hexagonal AsGaOSr (P6_3mc) | HSE06 | theoretical min. direct gap: 2.15 eV
orthorhombic lanthanum gallate (Pcca) | r2SCAN+rVV10 | theoretical min. direct gap: 4.41 eV [lab value: LaGaO3 (orthorhombic perovskite, Pnma): band gap = 4.4 eV]
Sr2AuBi (Fm-3m) | HSE06 | theoretical min. direct gap: 0.65 eV | theoretical band gap with SOC: 0.39 eV
monoclinic Ba3IrO6 (C2/m) | HSE06 | theoretical min. direct gap: 2.05 eV
trigonal Na4O12Ti5 | HSE06 | theoretical min. direct gap: 4.25 eV
Ba3MgSb2O9 (P63/mmc) | HSE06 | theoretical min. direct gap: 4.82 eV
triclinic AgF6Pb (P-1) | HSE06 | theoretical min. direct gap: 2.82 eV
rhombohedral CaO8P2Sr2 (R-3m) | HSE06 | theoretical min. direct gap: 7.58 eV
scheelite-type potassium periodate | HSE06 | theoretical min. direct gap: 4.45 eV
monoclinic Ag2GeHgSSe3 (Cm) | r2SCAN+rVV10 | theoretical min. direct gap: 0.30 eV
triclinic GeO9V3 (P-1) | r2SCAN+U | theoretical min. direct gap: 0.97 eV
cubic manganese telluride (F-43m) | r2SCANh | theoretical min. direct gap: 2.84 eV | theoretical band gap with SOC: 2.68 eV | volumetric mass density: 4.74 g/cc | energy above the lowest-energy combination of other phases: -192 meV atom⁻¹ [lab value: MnTe (hexagonal, P63/mmc): density = 6.2 g/cm³; MnTe (zincblende, F-43m): band gap = 3.18 eV (film, 10 K), band gap = 3.2 eV (film, s-p bandgap, MBE epilayer, optical reflectance)]